Simulation summary

When a Zn atom (bonded to 3 O; 3.67 Å from the defect) at an O vacancy (charge +2; the missing O was bonded to 3 In; nearest metals In at 2.2 Å, In at 2.3 Å, In at 2.6 Å, Ga at 3.3 Å and Zn at 3.7 Å) in amorphous InGaZnO4 with a low mass density of 4.75 g cm⁻³ is calculated with HSE06 on r2SCAN geometries (remark: such values missed their lab check; a learned potential made the glass; includes a lasting rearrangement of the glass), the quadrupole coupling C_Q of ⁶⁷Zn is 52.5 MHz.